1. interfacial As dangling bond backed by three Ga, with Cl added, in HfO2/GaAs(110), d = 1.1 Å from interface 2 into GaAs, lower GaAs(110)/HfO2 interface: hybrid DFT (HSE06) (remark: one site in one model; shallow levels aren't counted; a lower structure may be missing; the passivant doesn't stay bonded at the defect; the defect moves or rebonds away from this site; its depth differs with its charge) stable charge with the Fermi level at the VBM of GaAs -1 e, stable charge with the Fermi level at the CBM of GaAs -2 e